Compound  Symmetry  Theory  Result  experiment
cubic Ba2PbThO6  #225  r2SCAN  net moment 0.00 μB per atom  -
BaPd3Pb2  P6/mmm  the learned potential PET-MAD, at its own relaxed structure and not DFT's  volume by a learned potential 23.77 Å³ per atom; formation energy by a learned potential -0.498 eV per atom; energy above rivals by a learned potential 7 meV per atom  -
rhombohedral LiMnO2 (lithium manganese dioxide)  #166  PBE  density 4.64 g/cm³; energy above competing phases 65 meV/atom; cohesive energy 4.74 eV/atom; states at Fermi level 0.30 per eV per atom  LiMnO2 (orthorhombic, Pmmn): density 4.2 g/cm³
monoclinic NaLiZr2S5  #12  r2SCAN+rVV10  energy of formation -1.69 eV per atom  -
monoclinic Mg2VO3  #8  r2SCAN  volume 9.5 Å³ per atom  -
tetragonal ScCo2Sn3  #115  r2SCAN  density 7.49 g/cm³; energy above competing phases 84 meV/atom; cohesive energy 4.04 eV/atom; states at Fermi level 0.73 per eV per atom  -
monoclinic Sr2ScPaO6  #14  r2SCAN  energy of formation -3.65 eV per atom  -
monoclinic Eu2SiS4 (europium(II) thiosilicate)  #11  r2SCAN+rVV10  largest atomic moment 6.87 μB; magnetisation 1.01 T; lead of parallel spins over the best other order 2 meV per magnetic atom  -
cubic Na2PdCl6 (disodium hexachloropalladate)  #225  r2SCAN+rVV10  energy of formation -1.25 eV per atom  -
Ca2Mn3Sb2O12  P312  r2SCAN  energy of formation -2.17 eV per atom  -
orthorhombic CaAgAl  #62  r2SCAN  net moment 0.00 μB per atom  -
monoclinic Rb2(OH)Br  #11  the RPA on the volume (on PBEsol's orbitals)  volume by the RPA 25.68 Å³ per atom  -
tetragonal LaBe2H7  #92  r2SCANh  volume 8.0 Å³ per atom  -
orthorhombic Cs2Al2As2O7  #44  HSE06  computed least direct gap 4.96 eV  -
RaRu2O6  P-31m  r2SCAN  computed band gap 0.88 eV  -
chalcopyrite lithium indium ditelluride  -  HSE06  net moment 0.00 μB per atom  -
rhombohedral NaAsF6  R-3  r2SCANh  volume 13.5 Å³ per atom  -
orthorhombic Sb2OS2 (antimony oxysulfide)  #62  HSE06  computed least direct gap 2.43 eV  -
Ca2Ni3F12  P1  r2SCAN+U  net moment 0.00 μB per atom  -
ferroelectric LiNbO3  R3c  r2SCAN  density 4.64 g/cm³; energy above competing phases -27 meV/atom; cohesive energy 6.10 eV/atom  density 4.64 g/cm³ (298 K)
tetragonal Ba2FeVO5  #107  r2SCAN+U  net moment 0.33 μB per atom  -
tetragonal Mn7Pd9  #139  r2SCAN  density 9.43 g/cm³; energy above competing phases -9 meV/atom; cohesive energy 4.24 eV/atom; states at Fermi level 0.25 per eV per atom  -
trigonal Ca(OH)Br (calcium hydroxybromide)  #156  rev-vdW-DF2  energy of formation -2.06 eV per atom  -
tetragonal LiZr2Ni2  #127  r2SCAN  volume 16.6 Å³ per atom  -
orthorhombic Y4Os3Ga5  #38  r2SCAN  energy of formation -0.57 eV per atom  -
hexagonal ThOF2 (thorium oxide difluoride)  #194  HSE06  computed band gap 7.15 eV  -
monoclinic EuMoO3N  #9  r2SCAN  density 6.53 g/cm³; cohesive energy 5.70 eV/atom  -
baddeleyite-type niobium(V) oxynitride  #14  an optimally tuned hybrid (PBE-based, with a spin-orbit correction)  computed excess of the least direct gap over the band gap, by the optimally tuned hybrid 0.11 eV  -
orthorhombic Zn2Al2TaN5  #36  HSE06  computed band gap 3.60 eV  -
cubic Mn3CuC  #221  PBE  energy of formation 0.10 eV per atom  -
MgPb5  I4/m  r2SCAN  density 9.40 g/cm³; energy above competing phases 161 meV/atom; cohesive energy 2.52 eV/atom; states at Fermi level 0.53 per eV per atom  -
cubic LaPt4Sn12  #204  r2SCAN  net moment 0.00 μB per atom  -